DFT results

compound; space group; method; atomic volume [A^3/atom]
Ti2PoO6; C2/m; r2SCANh; 12
Zr₃Mn₂Co₆GeSb₄; R3m; r²SCAN; 16
ScRu₂Ge₂; I4/mmm; GGA-PBEsol; 17
HfNb3Zn; I4mm; r²SCAN; 18